According to DFT (r2SCAN), trigonal HgCdSeTe (P3m1, #156) (-1.2% uniaxial strain along [1-100]) has a mean lateral strain ε_lat of 0.439 %. According to DFT (r2SCAN), trigonal Ir2Rh3Ag (P3m1, #156) (+0.75% uniaxial strain along [0001]) has a mean lateral strain ε_lat of -0.205 %. According to DFT (r2SCAN), rhombohedral In2Al5As6Sb (R3m, #160) (-0.75% uniaxial strain along [1-100]) has a mean lateral strain ε_lat of 0.184 %. According to HSE06+D3, 1T-HfSe2 (P-3m1, #164) (+3% uniaxial strain along [1-100]) has a mean lateral strain ε_lat of -0.471 %. According to hybrid DFT (HSE06), LN-type ZnTiO3 (+2.4% uniaxial strain along [0001]) has a mean lateral strain ε_lat of -0.526 %. At the DFT (r2SCAN) level, tetragonal SnC9Si2 (P-4m2, #115) (+1.2% uniaxial strain along [110]) shows a mean lateral strain ε_lat of -0.256 %. According to r2SCAN+D3(BJ), trigonal Hf3Ti2Se9Te (P3m1, #156) (-4.5% uniaxial strain along [11-20]) has a mean lateral strain ε_lat of 0.854 %. According to DFT-PBEsol, CuFeBi (P4/nmm) (+0.8% uniaxial strain along [001]) has a mean lateral strain ε_lat of -0.212 %. At the r2SCAN+rVV10 level, graphite (C) (P63/mmc) (+1.5% uniaxial strain along [1-100]) shows a mean lateral strain ε_lat of -0.042 %. At the r2SCAN+rVV10 level, tetragonal CaNi2Sb2O4Se2 (I4/mmm, #139) (+2.4% uniaxial strain along [110]) shows a mean lateral strain ε_lat of -0.586 %. At the DFT (r2SCAN) level, rhombohedral YSc2In2N5 (R3m, #160) (+2.25% uniaxial strain along [0001]) shows a mean lateral strain ε_lat of -0.413 %. At the DFT-PBEsol level, layered LiCrO2 (R-3m) (+0.8% uniaxial strain along [0001]) (remark: not the ground state) shows a mean lateral strain ε_lat of -0.109 %.